Simulation summary

| Crystal | Space group | Case | observed | Method | Remark | Result |
|---|---|---|---|---|---|---|
| NaC₁₂ | - | two-dimensional (2D) nanosheet | - | r2SCAN | - | calculated band gap 0.00 eV |
| Sc2Al3SiGe | P-1 | +3% biaxial strain in the (001) plane | - | PBEsol | - | volume 17.8 Å³/atom |
| ordered Sn₂.₅Si₀.₅C₂ | Cm, monoclinic | at 4 gigapascals | - | LDA | - | density of states within about 0.2 eV of the Fermi level 0.321 states/eV per atom |
| TiSnPtSe₆ | Cm, monoclinic | - | - | mBEEF | doubtful | mean electron effective mass 1.49 m_e |
| C₄H₃OsO₄P | Cc, monoclinic | with the lattice vectors of C₄H₃FeO₄P | - | PBEsol | - | mean electron effective mass 3.09 m_e |
| AuAg | P2₁/m, monoclinic | - | Ag0.5Au0.5 (alloy, Fm-3m): formation enthalpy -0.95 kcal/mol (solid solution) | BLYP | doubtful: it includes the strain energy of another functional's geometry | formation energy 0.06 eV/atom |
| MgIr₂Ge₂ | Pmmn, orthorhombic | - | - | MS1 | - | calculated band gap 0.00 eV |
| Mg2Cd3SeSTe3 | C2221 | - | - | PBEsol | - | formation energy -0.63 eV/atom |
| NbAu₅ | Cmmm, orthorhombic | (001)-plane biaxial strain: -1% | - | HSE06 | - | calculated band gap 0.00 eV |
| ScMnGe | P6̄2m, hexagonal | - | - | r2SCAN | - | transverse speed of sound in a polycrystal 3.431 km/s; elastic Debye temperature 434.7 K |
| Ca₂SbTaO₆ | R3̄, rhombohedral | at 6 gigapascals | - | PBEsol | without LO-TO splitting | highest zone-center phonon frequency 760 cm-1 |
| ZrPd₅In | P4/mmm, tetragonal | - | - | MACE-MPA-0 (machine-learned potential) | - | elastic constant C44 59.23 GPa; Poisson's ratio (Hill average) 0.327; longitudinal speed of sound in a polycrystal 4.282 km/s; transverse speed of sound in a polycrystal 2.171 km/s; elastic Debye temperature 276.2 K |
| Li₃NbS₂Se₂ | Cc, monoclinic | Cc atomic arrangement with 53% mixed pairs | - | HSE06 | doubtful: a label or description may not fit the structure that was computed | calculated band gap 3.42 eV |
| NbWPtCu | Pmm2 | at 8 GPa | - | HSE06 | - | density of states within about 0.2 eV of the Fermi level 0.502 states/eV per atom; mean Fermi velocity 5.207 10⁵ m/s |
| ZnHg₂S₂Se | C2, monoclinic | - | - | PBEsol | - | lattice constant a 6.572 Å; lattice constant b 4.338 Å; lattice constant c 9.387 Å; density 7.586 g/cm³; mean distance to the nearest neighbour 2.395 Å; β of the conventional cell 94.17 ° |
| Mn₂Ga₂Si | P3̄m1, trigonal | AFM, alternating (112̄0) planes | - | mBEEF | - | net magnetic moment 0.00 μB/atom |
| SrCaNI | P6₃mc, hexagonal | - | - | HSE06 | - | volume 24.8 Å³/atom |
| ScBiTe | P4/nmm, tetragonal | - | - | PET-OMAD-S (machine-learned potential) | - | shear modulus (Hill average) 29.07 GPa; Young's modulus (Hill average) 75.53 GPa; elastic constant C11 104.2 GPa; elastic constant C12 68.56 GPa; elastic constant C13 27.91 GPa; elastic constant C33 110.8 GPa |
| Zn₂Al | C2/c, monoclinic | - | - | r2SCAN | - | mean distance from the Zn site to its 12 nearest neighbours 2.841 Å |
| TiCo | Pm3̄m, cubic | - | - | PBEsol | - | volume 12.7 Å³/atom |
| La₂LuScGa₄ | P4/mmm, tetragonal | - | - | PBEsol | - | density of states within about 0.2 eV of the Fermi level 0.576 states/eV per atom |
| Ir₃Cd₇ | Im3̄m, cubic | (111)-plane biaxial strain: -0.5% | - | OFR2 | - | density of states within about 0.4 eV of the Fermi level 0.493 states/eV per atom |
| YB12 | Fm-3m | - | - | PBEsol | - | bulk modulus 225 GPa |
| Hf5Ir4Co | P4/mmm | - | - | HSE06 | not the ground state | volume 17.3 Å³/atom |